DFT results

Compound, Space group, System, Functional, Result
NaLiZrSe3, C2/m, -0.8% biaxial strain in the (001) plane, PET-MAD-S 1.6 (machine-learned potential), "energy relative to the unstrained cell 0.792 meV/atom; mean in-plane stress, positive in tension -0.714 GPa"
WO2Cl2, Pmc21, -1% biaxial strain in the (100) plane, rVV10, "energy relative to the unstrained cell 2.243 meV/atom; mean in-plane stress, positive in tension -1.569 GPa"
orthorhombic InS, Pnnm, "(001) plane strained biaxially by +1%, remaining dimensions unchanged", DFT (PBEsol), "energy relative to the unstrained cell 1.450 meV/atom; mean in-plane stress, positive in tension 0.974 GPa"
orthorhombic LiInSSe, I212121, uniaxial strain ε = -1.5% along [100], PET-MAD-S 1.6 (machine-learned potential), "energy relative to the unstrained cell 0.418 meV/atom; uniaxial stress, positive in tension -0.367 GPa"
monoclinic CdZn3W4O16, P2, (100)-plane biaxial strain: +2%, r2SCAN meta-GGA, "energy relative to the unstrained cell 5.175 meV/atom; mean in-plane stress, positive in tension 3.291 GPa"
CaBi2HfO6, R3, -1.2% biaxial strain in the (0001) plane, DFT (PBEsol), "energy relative to the unstrained cell 3.093 meV/atom; mean in-plane stress, positive in tension -2.831 GPa"
trigonal CdZn4Te5, P3m1, (0001)-plane biaxial strain: -1%, r2SCAN meta-GGA, "energy relative to the unstrained cell 1.818 meV/atom; mean in-plane stress, positive in tension -0.994 GPa"
monoclinic NaLiAu2Pb2Te4, P2, "-3% uniaxial deformation along [100], cell otherwise fixed", r2SCAN meta-GGA, "energy relative to the unstrained cell 4.103 meV/atom; uniaxial stress, positive in tension -1.411 GPa"